C (space group Fd-3m), S on C's site next to interstitial C, charge +2, atom: S with 5 C at 1.67 to 1.76 Å, part of the defect by PBEsol ΔSCF on r2SCAN geometries (remark: such values missed their lab check, which had only other elements; one k-point can split like atoms by about 0.3 eV) → S 2p core-level binding energy shift relative to substitutional S on the C site in charge state +2 -0.96 eV
4H-SiC (space group No. 186), N at an interstitial site complexed with a S atom occupying a C lattice site, 4H polytype, charge +1, on the C site with 4 Si at 1.88 to 1.90 Å, atom: S with 4 Si at 2.14 to 2.19 Å and 1 N at 2.64 Å, part of the defect by r2SCAN ΔSCF (remark: such values missed their lab check, which had only other elements) → S 2p core-level binding energy shift relative to substitutional S on the C site in charge state +2 -0.63 eV, initial-state contribution to the S 2p core-level shift relative to substitutional S on the C site in charge state +2 -0.64 eV, final-state component of the S 2p CLS (vs. S_C with q = +2) 0.01 eV
β-Ga$_{2}$O$_{3}$ (space group No. 12), S atom occupying an O lattice site complexed with a Cl atom occupying an O lattice site, charge +1, on the O site with 3 Ga at 1.84 to 1.94 Å, atom: S with 3 Ga at 2.18 to 2.29 Å and 2 O at 2.81 Å, part of the defect by HSE06 ΔSCF on r2SCAN geometries (remark: such values missed their lab check, which had only other elements) → S 2p core-level binding energy shift relative to substitutional S on the O site in charge state 0 0.38 eV
monoclinic HfO2 (space group P21/c), Mg on Hf's site next to S on O's site, charge +2, on the O site with 3 Hf at 2.04 to 2.14 Å, atom: S with 2 O at 1.57 to 1.62 Å, 1 Mg at 2.34 Å and 2 Hf at 2.64 to 3.31 Å, part of the defect by r2SCAN ΔSCF (remark: such values missed their lab check, which had only other elements) → S 2p core-level binding energy shift relative to substitutional S on the O site in charge state 0 5.55 eV, initial-state contribution to the S 2p core-level shift relative to substitutional S on the O site in charge state 0 5.10 eV, final-state component of the S 2p CLS (vs. S_O with q = 0) 0.45 eV
1L MoS$_{2}$ covered by amorphous SiO$_{2}$, S atom (bonded to 3 Mo at 2.38 to 2.40 Å; 2.2 Å from the defect's centre; 1.6 Å into the monolayer MoS2 from the interface) at an S vacancy with added 2 F (charge 0; 0.8 Å into the monolayer MoS2 from the interface) in a stack by HSE06 ΔSCF on HSE06+D3(BJ) geometries (remark: atoms' shifts narrowly missed their lab check; one small model of the interface) → chemical shift of the S 2p line relative to its mean in defect-free monolayer MoS$_{2}$ 0.06 eV
2H-MoS$_{2}$, Mo vacancy complexed with a Cl atom occupying a S lattice site, 2H polytype, at the measured lattice, charge -3, atom: S with 2 Mo at 2.35 to 2.36 Å, 2.5 Å from the defect by HSE06 ΔSCF on r2SCAN geometries (remark: such values missed their lab check, which had only other elements) → ΔE$_{B}$(S 2p) relative to the perfect crystal -2.52 eV
zinc-blende ZnS (space group No. 216), H at an interstitial site complexed with the Zn vacancy, charge -1, atom: S with 3 Zn at 2.26 to 2.27 Å, 2.2 Å from the defect by r2SCAN ΔSCF (remark: such values missed their lab check, which had only other elements) → ΔE$_{B}$(S 2p) relative to the perfect crystal -1.15 eV, initial-state component of the sulfur 2p XPS chemical shift, referenced to the defect-free host -1.19 eV, final-state contribution to the S 2p core-level shift relative to the perfect crystal 0.04 eV